Simulation summary

HSE06 gives Gd substituting for La in LaCoC (P42/mmc) (1 in 8) a spin polarization around the Fermi energy of -1.54 % and a largest on-site spin moment of 6.971 μB.
r²SCAN predicts that AlGe$_{13}$C$_2$ (Cm) (near configuration) has a density of electronic states g(E) within roughly 0.4 eV on either side of the Fermi level of 0.131 states/eV per atom and a defect pairing energy (negative when pairing is favourable) of 0.875 eV.
PBEsol predicts that a sodium dopant on a zinc site (Na$_\text{Zn}$) in chalcopyrite-type zinc tin antimonide (1-in-8 replacement) has a ΔE$_{sub}$ of 0.77 eV.
r²SCAN gives a (110)-oriented PbPd$_2$Sc surface (Fm$\bar{3}$m) (7.0 Å slab) a mean nearest-neighbour distance of 2.811 Å, a film thickness (nucleus to nucleus) of 5.172 Å and a shortest interatomic contact of 2.764 Å.